hydroxylated α-cristobalite SiO$_2$(101) (single silanols, 4.9 OH/nm²), band of the Si-O stretch of O bonded to Si and Zr (one mode per cell) at the reacting site before the step Zr-O-H* + Hf(NMe2)4 → Zr-O-Hf(NMe2)3* + HNMe2 (earlier: ZrCl4 binds at O-H and loses Cl as HCl, then H2O replaces the grafted group's Cl with OH, releasing HCl (three times)), 1.6 nm² surface cell
functional: rev-vdW-DF2
remark: not checked against measurements
I$_{IR}$ per cell (E ⊥ surface): 330 km/mol